Task: estimate the DFT-r2SCAN result for a neutral Ba vacancy (next to 4 Se and 2 Te) in Ba₂SeTe (#123) (32-site supercell) (remark: doubtful: the moment doesn't fit the electron count, so bands are partly filled on this k-mesh).
Answer: net spin moment of the cell 1.83 μB and largest spin moment on one atom 0.258 μB